Calculated properties

oxygen vacancy in amorphous indium–zinc oxide (In:Zn atomic ratio 1:3), 153-atom model no. 4, EF = E_CBM, chemical potential from ½O₂
functional: hybrid DFT (HSE06)
remark: a learned potential made the glass; not checked against measurements
formation energy at the most stable site (charge +2): 2.14 eV
formation energy at the most stable site (charge 0): 2.56 eV

O–Bi pair (neutral atoms, isolated), lowest electronic state found, head-on collision, vs. center-of-mass energy
functional: scalar-relativistic CCSD(T)
remark: not checked against measurements; lacks spin-orbit coupling, which matters here
distance of closest approach (at 1 eV): 1.536 Å
distance of closest approach (at 3 eV): 1.484 Å
distance of closest approach (at 10 eV): 1.367 Å
distance of closest approach (at 30 eV): 1.201 Å
distance of closest approach (at 100 eV): 0.964 Å

gas-phase ion-pair formation e⁻ + Si(OEt)2 → Si(OEt)⁺ + OEt⁻ + e⁻
functional: ωB97M-V//ωB97X-D3(BJ)
remark: not checked against measurements
thermochemical threshold energy at 0 K: 9.13 eV

bare TiN(100) surface, reaction [C2H3O2]* + Mo(MeCp)(CO)2(NO) → [C2H3O2]Mo(MeCp)(CO)(NO)* + CO (Mo(MeCp)(CO)2(NO) = dicarbonyl(methylcyclopentadienyl)(nitrosyl)molybdenum) at a full inhibitor layer of acetic acid (bound by AcOH → C2H3O2* + ½ H2; 5.6 per nm²), surface cell area 1.78 nm², p = 10 Pa
functional: transition-state theory on rev-vdW-DF2//r2SCAN+rVV10
remark: not checked against measurements; a higher saddle may lie on the way; an unconfirmed saddle; its electronic state is in doubt; other bonds change too; with estimated vibrations
log10 of the net rate per site in s⁻¹, ignoring competing reactions (150 °C): -27.4
log10 of the net rate per site in s⁻¹, ignoring competing reactions (250 °C): -22.8
log10 of the net rate per site in s⁻¹, ignoring competing reactions (350 °C): -19.7